Simulation summary

compound & symmetry & system & theory & remark & result \\
\hline
orthorhombic HfFeB4 & Cmmm, #65 & (010) surface plane, film thickness 9.0 Å & GAM & - & DOS within ~0.2 eV of EF 0.377 states/eV per atom \\
orthorhombic La3Al2Sn2 & Immm, #71 & (100) surface plane, film thickness 8.8 Å & GGA-PBEsol & - & DOS within ~0.2 eV of EF 1.100 states/eV per atom \\
tetragonal Pt4ZnAl3 & I4/mmm, #139 & (100) surface plane, film thickness 10.0 Å & sX-LDA & doubtful & DOS within ~0.2 eV of EF 0.297 states/eV per atom \\
tetragonal HfTaGe & P4/nmm, #129 & (001) surface plane, film thickness 22.2 Å & optB88-vdW & - & DOS within ~0.2 eV of EF 0.777 states/eV per atom \\
tetragonal LaY5Al4 & P4/mmm, #123 & (101) surface plane, film thickness 10.5 Å & r2SCAN+rVV10 & doubtful & DOS within ~0.2 eV of EF 0.832 states/eV per atom \\
orthorhombic V3CrMn & Cmcm, #63 & (001) surface plane, film thickness 6.1 Å & GGA-PBEsol & - & DOS within ~0.2 eV of EF 1.200 states/eV per atom \\
tetragonal MoIr8 & I4/mmm, #139 & (100) surface plane, film thickness 8.1 Å & GGA-PBEsol & - & DOS within ~0.2 eV of EF 1.050 states/eV per atom \\
rhombohedral NiTeS2 & R-3m, #166 & (11-20) surface plane, film thickness 5.1 Å & GGA-PBEsol & - & DOS within ~0.2 eV of EF 0.550 states/eV per atom \\
hexagonal VPdS2 & P-6m2, #187 & (11-20) surface plane, film thickness 4.6 Å & HSE & - & DOS within ~0.2 eV of EF 0.429 states/eV per atom \\
PdCd & - & (110)-cut slab, thickness of about 11 Å, with substitution of the outermost Cd by Zn & TM & doubtful & DOS within ~0.2 eV of EF 0.393 states/eV per atom \\
Ag5Al3 & - & (100)-cut slab, ~9 Å thick ({103} of the parent tetragonal lattice), outermost Ag replaced by Cu & rMS-RPBEl & - & DOS within ~0.2 eV of EF 0.321 states/eV per atom \\
monoclinic Pt3Cu4 & C2/m, #12 & (100) surface plane, film thickness 5.2 Å & MGGAC & - & DOS within ~0.2 eV of EF 0.576 states/eV per atom \\
tetragonal Ti2Si & I4/mcm, #140 & (100) surface plane, film thickness 12.2 Å & r²SCAN & - & DOS within ~0.2 eV of EF 0.729 states/eV per atom \\
tetragonal NbW4Mo5 & P4/mmm, #123 & (101) surface plane, film thickness 9.3 Å & GGA-PBEsol & - & DOS within ~0.2 eV of EF 0.837 states/eV per atom \\
monoclinic Au8In & C2/m, #12 & (100) surface plane, film thickness 8.6 Å & LDA & doubtful & DOS within ~0.2 eV of EF 0.324 states/eV per atom \\
trigonal BaV2CoO8 & P-3, #147 & (10-10) surface plane, film thickness 13.4 Å & LDA & - & DOS within ~0.2 eV of EF 0.460 states/eV per atom; degree of spin polarisation around EF -97.23 %; max. atomic spin moment ms 0.717 μ_B \\
MnN & I4/m & - & HISS & - & DOS within ~0.2 eV of EF 0.089 states/eV per atom \\
monoclinic ScPdAu4 & C2/m, #12 & - & v2-sregTM & - & DOS within ~0.2 eV of EF 0.442 states/eV per atom \\
BaLa2Pt & R-3m & (11-20) surface, 10.6 Å film & r²SCAN & - & DOS within ~0.2 eV of EF 1.505 states/eV per atom \\
Hf4ZnInC2 & P-6m2 & (11-20) surface, 8.2 Å film & r²SCAN & - & DOS within ~0.2 eV of EF 0.606 states/eV per atom \\
Hf2CoSi2 & C2/m & (010) surface, 3.8 Å film & EV93 & - & DOS within ~0.2 eV of EF 0.861 states/eV per atom \\
monoclinic Ir2CoGe4 & C2/m, #12 & (110) surface plane, film thickness 9.8 Å & BEEF-vdW & - & DOS within ~0.2 eV of EF 0.604 states/eV per atom \\
CsCl-type LiTl & - & - & HSE & - & DOS within ~0.2 eV of EF 0.302 states/eV per atom; average Fermi velocity 14.60 10⁵ m/s \\
rhombohedral LaRuCo2 & R3m, #160 & (11-20) surface plane, film thickness 6.2 Å & r²SCAN & - & DOS within ~0.2 eV of EF 0.653 states/eV per atom; degree of spin polarisation around EF -21.13 %; max. atomic spin moment ms 2.074 μ_B \\